| crystal | theory | remark | bond dissociation energy D_0 [eV] |
|---|---|---|---|
| gas-phase dissociation GaMe3(PMe3) → GaMe2(PMe3) + CH3 | r2SCAN-D4//ωB97X-D3(BJ) | not checked against measurements | 2.95 |
| reaction MnI(CO)(g) → MnI(g) + CO(g) | r2SCAN-D4//ωB97X-D3(BJ) | not checked against measurements | 0.97 |